DFT results

Calculations on the reaction [C5H7O2]* + Ru(EtCp)2 → EtCp* + [C5H7O2]Ru(EtCp)* (Ru(EtCp)2 = bis(ethylcyclopentadienyl)ruthenium) at a full inhibitor layer of acetylacetone (enol) (bound by Hacac + OH* → C5H7O2* + H2O; 3.3 per nm²) on amorphous HfO2 with 6.7×10¹⁴ OH/cm² (1.19 nm² cell, gas at 10 Pa) with transition-state theory on ωB97M-V//r2SCAN+rVV10 (remark: not checked against measurements; crowded by its periodic images; from a constrained structure, not a true saddle; one patch of a glass that a learned potential made; the final products' energy is unknown; with estimated vibrations) yield a log10(net TOF / s⁻¹) at 150 °C, without competing reactions of -50.1, a log10(net TOF / s⁻¹) at 250 °C, without competing reactions of -40.9 and a log10(net TOF / s⁻¹) at 350 °C, without competing reactions of -34.6.

Calculations on the reaction O-H* + SiHCl3 → O-SiHCl2* + HCl on dried amorphous SiO2, with strained, exposed Si and 1.4 free OH per nm² (1.45 nm² cell, gas at 10 Pa) with transition-state theory on optB88-vdW//r2SCAN+rVV10 (remark: r2SCAN+rVV10 missed its lab check on sticking probabilities; a higher saddle may lie on the way; one patch of a glass that a learned potential made; the slab has a lower form; with estimated vibrations) yield a log10(net TOF / s⁻¹) at 150 °C, without competing reactions of -4.0, a log10(net TOF / s⁻¹) at 250 °C, without competing reactions of -3.3, a log10(net TOF / s⁻¹) at 350 °C, without competing reactions of -2.8 and a log10(net TOF / s⁻¹) at 450 °C, without competing reactions of -2.5.

Calculations on the reaction N-H* + HfCl4 → N-HfCl3* + HCl at a full inhibitor layer of butylamine (bound by BuNH2 → C4H11N*; 1.7 per nm²) on amorphous Si3N4, surface groups: 4.3 NH2/nm² + 4.3 NH/nm² (1.16 nm² cell, gas at 10 Pa) with transition-state theory on HSE06-D3(BJ)//r2SCAN+rVV10 (remark: not checked against measurements; its edge-sharing tetrahedra may be unusually reactive; no saddle was found; one patch of a glass that a learned potential made; the products lie above the transition state; the slab has a lower form; with estimated vibrations) yield a log10(net TOF / s⁻¹) at 150 °C, without competing reactions of 3.3, a log10(net TOF / s⁻¹) at 250 °C, without competing reactions of 4.1 and a log10(net TOF / s⁻¹) at 350 °C, without competing reactions of 4.1.

With transition-state theory on rev-vdW-DF2//r2SCAN+rVV10, we obtain for the reaction Mo(PhEt)2 → C16H19Mo* + H* (by C-H scission; Mo(PhEt)2 = bis(ethylbenzene)molybdenum) at a full inhibitor layer of pyridine (bound by pyridine → C5H4N* + ½ H2; 4.7 per nm²) on bare tungsten(110) (1.48 nm² cell, gas at 10 Pa) (remark: not checked against measurements; a structure isn't fully relaxed; assumes that the H is carried off; the inhibitors move aside, over an unknown barrier; with estimated vibrations) a log10(net TOF / s⁻¹) at 150 °C, without competing reactions of -17.1, a log10(net TOF / s⁻¹) at 250 °C, without competing reactions of -14.4 and a log10(net TOF / s⁻¹) at 350 °C, without competing reactions of -12.5.

With transition-state theory on r2SCAN+rVV10, we obtain for the reaction [C5H6O2]H* + Ti(NMe2)4 → [C5H6O2]Ti(NMe2)3* + HNMe2 (Ti(NMe2)4 = tetrakis(dimethylamido)titanium) at a full inhibitor layer of acetylacetone (enol) (bound by Hacac → C5H7O2* + ½ H2; 2.5 per nm²) on bare ruthenium(0001) (1.57 nm² cell, gas at 10 Pa) (remark: not checked against measurements; with estimated vibrations) a log10(net TOF / s⁻¹) at 150 °C, without competing reactions of -1.4, a log10(net TOF / s⁻¹) at 250 °C, without competing reactions of -2.4 and a log10(net TOF / s⁻¹) at 350 °C, without competing reactions of -3.1.

With transition-state theory on optB88-vdW//r2SCAN+rVV10, we obtain for the reaction InCp → C5H4In* + H* (by C-H scission, on the surface's metal atoms; InCp = (cyclopentadienyl)indium) on bare TiN(100) (1.16 nm² cell, gas at 10 Pa) (remark: r2SCAN+rVV10 missed its lab check on sticking probabilities; assumes that the H is carried off; its electronic state is in doubt; with estimated vibrations) a log10(net TOF / s⁻¹) at 150 °C, without competing reactions of -9.9, a log10(net TOF / s⁻¹) at 250 °C, without competing reactions of -7.9, a log10(net TOF / s⁻¹) at 350 °C, without competing reactions of -6.6 and a log10(net TOF / s⁻¹) at 450 °C, without competing reactions of -5.6.

With transition-state theory on r2SCAN+rVV10, we obtain for the reaction C6H6N* + H2O → aniline + OH* at a full inhibitor layer of aniline (bound by aniline + OH* → C6H6N* + H2O; 3.6 per nm²) on model of the native oxide film on cobalt, wurtzite CoO(0001) with bridging OH at a surface density of 5.7 nm⁻² (1.40 nm² cell, gas at 10 Pa) (remark: this method missed its lab check on layers' densities and losses; includes a rearrangement of the surface) a log10(net TOF / s⁻¹) at 150 °C, without competing reactions of 2.9, a log10(net TOF / s⁻¹) at 250 °C, without competing reactions of 3.5, a log10(net TOF / s⁻¹) at 350 °C, without competing reactions of 3.9 and a log10(net TOF / s⁻¹) at 450 °C, without competing reactions of 4.0.

With transition-state theory on r2SCAN+rVV10, we obtain for the reaction Ru(EtCp)(NC4H4) → C11H12NRu* + H* (by C-H scission; Ru(EtCp)(NC4H4) = (ethylcyclopentadienyl)(pyrrolyl)ruthenium) on Cu native-oxide surrogate, Cu2O(100) with 5.6 bridging OH per square nanometer (1.43 nm² cell, gas at 10 Pa) (remark: this method missed its lab check on sticking probabilities; a by-product's leaving isn't counted; the product can fall back, so it assumes a further step that takes 1 s; with estimated vibrations) a log10(net TOF / s⁻¹) at 150 °C, without competing reactions of -7.7, a log10(net TOF / s⁻¹) at 250 °C, without competing reactions of -9.0, a log10(net TOF / s⁻¹) at 350 °C, without competing reactions of -9.8 and a log10(net TOF / s⁻¹) at 450 °C, without competing reactions of -10.5.